Calculated properties

- zirconium disilicide (ZrSi2) in Cmcm, isolated 2.48 nm thick (010) slab, [001] transport at 300 K, 16 atomic layers, two Si-terminated surfaces with an as-cut outer Si–Zr interlayer distance of 2.14 Å: DFT (r2SCAN) (remark: not checked against measurements) ballistic conductance per width 13.5 G₀/nm, ballistic conductance per cross-sectional area 0.422 ×10¹⁵ S/m², ratio to the bulk's ballistic conductance per area 1.13, ratio to the bulk's conductivity (at the same constant relaxation time) 0.994
- titanium disilicide (TiSi2) in Fddd, isolated 0.87 nm thick (111) slab, axes labelled so that a is shortest and c longest, 14-layer slab, both surfaces Si-terminated, cut plane 0.28 Å above the next Si layer, 4.4 N atoms/nm² in an ordered overlayer on the upper surface, T = 300 K, transport along [10-1]: PBEsol on rescaled r²SCAN geometries (remark: not checked against measurements) ballistic conductance per width 3.97 G₀/nm, ballistic conductance per cross-sectional area 0.356 ×10¹⁵ S/m², ratio to the bulk's ballistic conductance per area 0.608, ratio to the bulk's conductivity (at the same constant relaxation time) 0.239
- tungsten carbide (WC) in P-6m2, isolated 1.28 nm thick (0001) slab, 9 atomic planes, W termination on each side, ordered F adsorption on the top surface at 6.8 atoms nm⁻², [1-100] transport at 300 K: PBEsol on rescaled r²SCAN geometries (remark: not checked against measurements) ballistic conductance per width 6.18 G₀/nm, ballistic conductance per cross-sectional area 0.376 ×10¹⁵ S/m², ratio to the bulk's ballistic conductance per area 1.24, ratio to the bulk's conductivity (at the same constant relaxation time) 1.11, ratio to the clean film's ballistic conductance (along the same crystal direction) 0.885
- Cu-Al compound Cu2Al3 in P-3m1, isolated 0.78 nm thick (10-10) slab, 7 atomic layers, Al-terminated on both sides, T = 300 K, transport along [1-210]: RPBE on rescaled r²SCAN geometries (remark: not checked against measurements) ballistic conductance per width (Fermi level shifted by -0.2 eV) 7.82 G₀/nm, ballistic conductance per width (Fermi level shifted by -0.1 eV) 8.51 G₀/nm, ballistic conductance per width (Fermi level shifted by +0.1 eV) 8.98 G₀/nm, ballistic conductance per width (Fermi level shifted by +0.2 eV) 7.93 G₀/nm
- ruthenium (Ru) in P6_3/mmc, isolated 1.17 nm thick (10-10) slab, 10 atomic layers thick, both surfaces Ru-terminated and cut 0.78 Å above the subsurface layer, ordered F overlayer of 8.7 atoms nm⁻² on top, T = 300 K, current in the [0001] direction: DFT (r2SCAN) (remark: not checked against measurements; magnetic here, unlike the bulk, perhaps spuriously; functionals differ widely on its moments) ballistic conductance per width (Fermi level shifted by -0.2 eV) 13.9 G₀/nm, ballistic conductance per width (Fermi level shifted by -0.1 eV) 13.5 G₀/nm, ballistic conductance per width (Fermi level shifted by +0.1 eV) 12.9 G₀/nm, ballistic conductance per width (Fermi level shifted by +0.2 eV) 14.4 G₀/nm
- TaN in Fm-3m, free-standing 0.38 nm thick (111) film, 3 atomic layers, both faces Ta-terminated, 300 K, current along [10-1]: PBEsol on rescaled r²SCAN geometries (remark: not checked against measurements) ballistic conductance per width 5.37 G₀/nm, ballistic conductance per cross-sectional area 1.10 ×10¹⁵ S/m², ratio to the bulk's ballistic conductance per area 0.659, ratio to the bulk's conductivity (at the same constant relaxation time) 0.410
- rhodium (Rh) in Fm-3m, isolated 1.21 nm thick (110) slab, 9-atomic-layer slab, ordered H adsorption on the top side at a coverage of 9.8 × 10¹⁴ atoms/cm², conduction along [001] at 300 K: DFT (r2SCAN) (remark: not checked against measurements; magnetic here, unlike the bulk, perhaps spuriously; functionals differ widely on its moments) ballistic conductance per width (Fermi level shifted by -0.2 eV) 18.4 G₀/nm, ballistic conductance per width (Fermi level shifted by -0.1 eV) 17.8 G₀/nm, ballistic conductance per width (Fermi level shifted by +0.1 eV) 17.6 G₀/nm, ballistic conductance per width (Fermi level shifted by +0.2 eV) 19.8 G₀/nm
- OsAl in Pm-3m, free-standing 0.78 nm thick (111) film, 9 atomic layers, both faces Al-terminated, 300 K, current along [1-21]: DFT (r2SCAN) (remark: not checked against measurements) ballistic conductance per width 7.78 G₀/nm, ballistic conductance per cross-sectional area 0.774 ×10¹⁵ S/m², ratio to the bulk's ballistic conductance per area 0.567, ratio to the bulk's conductivity (at the same constant relaxation time) 0.266